Crystal	Space group	Case	Theory	Remark	Isotropic hyperfine parameter a for ¹⁷O [MHz]	¹⁷O anisotropic HFCC A_aniso (A∥ = A_iso + 2A_aniso) [MHz]	Atomic spin population (Voronoi partitioning) [electrons]
monoclinic HfO2	P21/c	Ca on Hf's site, charge -1, spin 1/2, about C1 symmetry, nucleus: O with 3 Hf at 2.04 to 2.19 Å, 2.74 Å from the atom with the most spin	PBEsol on HSE06 geometries	this charge is never the stable one	-6.08	-10.5	0.067